{"compound": "ZrSi2", "space_group": "Cmcm", "system": "Cr substitutional on Zr (CrZr), rich limits set by the pure elements or spontaneous vacancies, ignoring other compounds", "method": "optB86b-vdW on r2SCAN geometries", "remark": "not checked against measurements; may not be converged with the cell's size", "defect formation energy of dissolved Cr, Zr-rich chemical potentials, bulk Cr reference [eV]": 2.98, "defect formation energy of dissolved Cr, Si-rich chemical potentials, bulk Cr reference [eV]": 0.97}
{"compound": "AlSb", "space_group": "F-43m", "system": "recoiling Sb atom, bonded to 4 Al, 144-atom cell at 0 K, kicked along [-0.08 -1 -0.75], 33° from pointing at a bonded neighbour, on a line that passes 0.7 Å from the Sb atom 4.3 Å ahead, one trajectory after a recoil of 24.8 eV", "method": "r2SCAN molecular dynamics", "distance between the recoiling atom and its original site 75.66 fs into the recoil [Å]": 2.99, "distance between the recoiling atom and its original site 116.01 fs into the recoil [Å]": 3.33, "distance between the recoiling atom and its original site 173.01 fs into the recoil [Å]": 3.43, "distance between the recoiling atom and its original site 255.8 fs into the recoil [Å]": 3.24, "distance between the recoiling atom and its original site 382.16 fs into the recoil [Å]": 2.58, "distance between the recoiling atom and its original site 575.26 fs into the recoil [Å]": 2.35}